We ran r2SCAN+rVV10 on copper gallium selenide (space group Pna21, orthorhombic) and found that its shear modulus is 32 GPa and its Young's modulus is 83 GPa.

When NaCuIn2Te4 (space group I-4) is calculated with DD-r2SCANH with spin-orbit coupling, the computed band gap is 1.2 eV.

When the (105) surface of Sc3Se2S (space group Immm) is calculated with r2SCAN meta-GGA, the surface energy is 0.6 J/m².

We ran r2SCAN+rVV10 on a (110)-oriented Tc2ZrHf surface (space group Fm-3m, cubic) and found that its work function is 4.5 eV.